{"compound": "La3CuO6", "space_group": "Cmc2_1, no. 36", "system": "neutral lanthanum self-interstitial (La_i), 40 atoms/cell", "method": "r2SCAN+rVV10", "net spin magnetisation per cell [Bohr magnetons]": 5, "largest atomic spin magnetic moment [Bohr magnetons]": 0.876}
{"compound": "CaC12", "space_group": "P6/mmm, no. 191", "system": "2D slab, 3 ML", "method": "SCAN+rVV10", "density of states N(E) averaged over approximately EF ± 0.2 eV [states/eV per atom]": 0.182}
{"compound": "Ti3MoCo2Ge3", "space_group": "Amm2, no. 38", "method": "r2SCAN+rVV10", "mean atomic volume [A^3/atom]": 14.1}
{"compound": "FePt3Ni8", "space_group": "P2/m, no. 10", "method": "DFT (r2SCAN)", "density of states N(E) averaged over approximately EF ± 0.4 eV [states/eV per atom]": 0.970, "spin polarization P close to the Fermi level [%]": -66.49, "largest atomic spin magnetic moment [Bohr magnetons]": 3.305}
{"compound": "AuBi2As", "system": "(11-20) surface slab, thickness ≈ 10 Å, indices referred to the ordered cell, Ag substituted for the outermost Au", "method": "hybrid DFT (HSE06)", "calculated band gap Eg [eV]": 0.00}
{"compound": "Föppl-structure LiO", "system": "rhodium atom occupying a lithium lattice site (RhLi) (site 2 of 2), 1-in-16 replacement", "method": "SCAN+rVV10", "remark": "doubtful: it includes the strain energy of another functional's geometry", "energy of substitution [eV]": 2.48}
{"compound": "Ta8Ag", "space_group": "I4/mmm, no. 139", "method": "WC", "density of states N(E) averaged over approximately EF ± 0.2 eV [states/eV per atom]": 0.888}
{"compound": "NbSn2S6", "space_group": "R-3, no. 148", "system": "neutral antisite tin on the niobium sublattice (SnNb), 36 atoms/cell", "method": "vdW-DF", "density of states N(E) averaged over approximately EF ± 0.4 eV [states/eV per atom]": 0.250}